Calculated properties

Crystal	Symmetry	System	Method	Remark	Result
ordered W<sub>0.5</sub>Mo<sub>0.5</sub>Al<sub>5</sub>	P312, #149	V<sub>Al</sub><sup>0</sup> center (site 5 of 5), 36-site supercell	DFT (r2SCAN)	doubtful: the average over energy may be far from the value at the Fermi level itself, and can even change the other way	near-Fermi-level density of states (DOS, window half-width ≈ 0.4 eV) 0.251 states/eV per atom
TiNi<sub>4</sub>As<sub>2</sub>	P4<sub>2</sub>/mnm, #136	-	PW91	-	near-Fermi-level density of states (DOS, window half-width ≈ 0.4 eV) 0.806 states/eV per atom
NiAl<sub>2</sub>	P-3m1, #164	V<sub>Ni</sub><sup>0</sup> center, 27-site supercell	DFT (LDA)	-	near-Fermi-level density of states (DOS, window half-width ≈ 0.4 eV) 0.462 states/eV per atom
BaCaAl<sub>4</sub>Ga<sub>4</sub>	Cmmm, #65	-	DFT-PBE	-	near-Fermi-level density of states (DOS, window half-width ≈ 0.4 eV) 0.304 states/eV per atom
Zr2S3Se	P3m1	neutral S vacancy (site 2 of 3), 24-atom cell	DFT (LDA)	doubtful	near-Fermi-level density of states (DOS, window half-width ≈ 0.4 eV) 0.392 states/eV per atom
SnGe	Fmmm	under +3% of biaxial strain in the (001) plane	rev-vdW-DF2	-	near-Fermi-level density of states (DOS, window half-width ≈ 0.4 eV) 0.480 states/eV per atom
C15 CaAl2	Fd-3m	neutral Al-on-Ca antisite, 24-atom cell	PBEsol+D3(BJ)	-	near-Fermi-level density of states (DOS, window half-width ≈ 0.4 eV) 0.509 states/eV per atom
IrCo<sub>2</sub>	P-3m1, #164	-0.8% biaxial strain in the (0001) plane	WC	-	near-Fermi-level density of states (DOS, window half-width ≈ 0.4 eV) 1.077 states/eV per atom; spin polarization near the Fermi level -19.15 %; maximum local spin moment 1.693 Bohr magnetons
ZrWMo2Se2Te6	Pm	-	rev-vdW-DF2	-	near-Fermi-level density of states (DOS, window half-width ≈ 0.4 eV) 0.440 states/eV per atom; energy relative to the composition-weighted average of WMoSeTe<sub>3</sub> and ZrMoSeTe<sub>3</sub> in their Pm forms 26.18 meV per atom
NaCu<sub>4</sub>SO<sub>3</sub>	P3m1, #156	-	DFT-PBE	-	near-Fermi-level density of states (DOS, window half-width ≈ 0.4 eV) 0.373 states/eV per atom
Nb2CN	P3m1	neutral H interstitial, 36-atom cell	PW91	-	near-Fermi-level density of states (DOS, window half-width ≈ 0.4 eV) 0.570 states/eV per atom
WCrSi<sub>4</sub>	C2/m, #12	-	DFT-PBE	-	near-Fermi-level density of states (DOS, window half-width ≈ 0.4 eV) 0.172 states/eV per atom
RuO<sub>2</sub>	P4<sub>2</sub>/mnm, #136	P<sub>O</sub> center, 1 out of 16	LAK	-	near-Fermi-level density of states (DOS, window half-width ≈ 0.4 eV) 0.581 states/eV per atom
Ta<sub>2</sub>NbRu<sub>9</sub>	Cmmm, #65	Pt<sub>Ru</sub> center (site 2 of 4), 5.56% Pt-doped	DFT-PBEsol	-	near-Fermi-level density of states (DOS, window half-width ≈ 0.4 eV) 1.024 states/eV per atom
SrRuO<sub>3</sub>	Cmcm, #63	N<sub>O</sub> center (5-fold site), 16.7% N-doped	DFT-PBE	-	near-Fermi-level density of states (DOS, window half-width ≈ 0.4 eV) 0.593 states/eV per atom
BaCaRuO<sub>4</sub>	I4mm, #107	-	DFT-PBE	-	near-Fermi-level density of states (DOS, window half-width ≈ 0.4 eV) 0.486 states/eV per atom; spin polarization near the Fermi level 0.19 %; maximum local spin moment 0.462 Bohr magnetons
ordered W<sub>0.5</sub>Mo<sub>0.5</sub>S<sub>2</sub>	Cmmm, #65	-	DFT (r2SCAN)	-	near-Fermi-level density of states (DOS, window half-width ≈ 0.4 eV) 0.579 states/eV per atom
Ti<sub>3</sub>WSi<sub>8</sub>	Pm, #6	Sn<sub>Si</sub> center (next to 4 Si and 4 Ti), 1 out of 32	RPBE	-	near-Fermi-level density of states (DOS, window half-width ≈ 0.4 eV) 0.416 states/eV per atom
In<sub>3</sub>PSb<sub>2</sub>	P3m1, #156	-	r²SCAN+D4+SOC	-	near-Fermi-level density of states (DOS, window half-width ≈ 0.4 eV) 0.041 states/eV per atom
TaNbS<sub>2</sub>F<sub>4</sub>	P4/mmm, #123	Ta<sub>i</sub><sup>0</sup> center, 32-site supercell	DFT (LDA)	-	near-Fermi-level density of states (DOS, window half-width ≈ 0.4 eV) 0.482 states/eV per atom
Li<sub>3</sub>Pb	Fm-3m, #225	V<sub>Pb</sub><sup>0</sup> center, 32-site supercell	LAK	-	near-Fermi-level density of states (DOS, window half-width ≈ 0.4 eV) 0.303 states/eV per atom
HfPtSe<sub>2</sub>Te<sub>2</sub>	P3m1, #156	Te<sub>i</sub><sup>0</sup> center, 24-site supercell	optB88-vdW	-	near-Fermi-level density of states (DOS, window half-width ≈ 0.4 eV) 0.327 states/eV per atom
TiTaNb<sub>2</sub>N<sub>4</sub>	P3m1, #156	V<sub>N</sub><sup>0</sup> center (next to 3 Ta and 3 Ti), 32-atom supercell at +1.5% (0001) epitaxial strain	DFT (r2SCAN)	-	near-Fermi-level density of states (DOS, window half-width ≈ 0.4 eV) 0.338 states/eV per atom
NaLiSc<sub>2</sub>Te<sub>4</sub>	P4/mmm, #123	V<sub>Te</sub><sup>0</sup> center (next to 2 Li and 4 Sc), 32-site supercell	DFT-PBE	-	near-Fermi-level density of states (DOS, window half-width ≈ 0.4 eV) 0.218 states/eV per atom